Calculated properties

According to scalar-relativistic ωB97M-V, an isolated pair of neutral V and Ir atoms (lowest electronic state found, relative to the separate atoms) (remark: not checked against measurements; lacks spin-orbit coupling, which matters here) has an interaction energy at a separation of 1 Å of 133.3 eV, an interaction energy at a separation of 1.1 Å of 78.73 eV, an interaction energy at a separation of 1.2 Å of 45.42 eV, an interaction energy at a separation of 1.3 Å of 24.92 eV, an interaction energy at a separation of 1.4 Å of 12.63 eV and an interaction energy at a separation of 1.5 Å of 5.416 eV.

At the scalar-relativistic PBE0 level, an isolated pair of neutral H and As atoms (lowest electronic state found, relative to the separate atoms) (remark: not checked against measurements) shows an interaction energy at a separation of 1.2 Å of -1.276 eV and an interaction energy at a separation of 1.3 Å of -2.225 eV.

At the scalar-relativistic Hartree-Fock level, an isolated Na⁰–I⁰ atom pair (lowest electronic state found, relative to the separate atoms) (remark: not checked against measurements) shows an interaction energy at a separation of 1.8 Å of 4.563 eV, an interaction energy at a separation of 2 Å of 0.898 eV and an interaction energy at a separation of 2.2 Å of -1.044 eV.

According to scalar-relativistic LDA, an isolated Br⁰–Pd⁰ atom pair (lowest electronic state found, relative to the separate atoms) (remark: not checked against measurements) has an interaction energy at a separation of 0.7 Å of 766.6 eV, an interaction energy at a separation of 0.8 Å of 471.9 eV, an interaction energy at a separation of 0.9 Å of 290.2 eV, an interaction energy at a separation of 1 Å of 176.8 eV, an interaction energy at a separation of 1.1 Å of 108.3 eV and an interaction energy at a separation of 1.2 Å of 66.49 eV.

According to scalar-relativistic PBE0, an isolated Co⁰–Br⁰ atom pair (lowest electronic state found, relative to the separate atoms) (remark: not checked against measurements) has an interaction energy at a separation of 0.25 Å of 9712.4 eV, an interaction energy at a separation of 0.3 Å of 6402.4 eV, an interaction energy at a separation of 0.35 Å of 4279.1 eV, an interaction energy at a separation of 0.4 Å of 2913.0 eV, an interaction energy at a separation of 0.45 Å of 2062.0 eV and an interaction energy at a separation of 0.5 Å of 1510.1 eV.

At the scalar-relativistic Hartree-Fock level, an isolated Fe⁰–Ru⁰ atom pair (lowest electronic state found, relative to the separate atoms) (remark: not checked against measurements) shows an interaction energy at a separation of 0.6 Å of 1001.5 eV, an interaction energy at a separation of 0.7 Å of 538.8 eV, an interaction energy at a separation of 0.8 Å of 303.2 eV, an interaction energy at a separation of 0.9 Å of 178.6 eV, an interaction energy at a separation of 1 Å of 108.8 eV and an interaction energy at a separation of 1.1 Å of 67.47 eV.

At the scalar-relativistic LDA level, an isolated S⁰–Mn⁰ atom pair (lowest electronic state found, relative to the separate atoms) (remark: not checked against measurements) shows an interaction energy at a separation of 1.1 Å of 35.51 eV, an interaction energy at a separation of 1.2 Å of 21.25 eV, an interaction energy at a separation of 1.3 Å of 11.85 eV, an interaction energy at a separation of 1.4 Å of 5.545 eV, an interaction energy at a separation of 1.5 Å of 1.282 eV and an interaction energy at a separation of 1.6 Å of -1.494 eV.

At the scalar-relativistic CCSD(T) level, an isolated V⁰–Lu⁰ atom pair (lowest electronic state found, relative to the separate atoms) (remark: not checked against measurements) shows an interaction energy at a separation of 1.4 Å of 17.73 eV, an interaction energy at a separation of 1.5 Å of 10.51 eV, an interaction energy at a separation of 1.6 Å of 6.105 eV, an interaction energy at a separation of 2 Å of 0.330 eV and an interaction energy at a separation of 2.2 Å of -0.738 eV.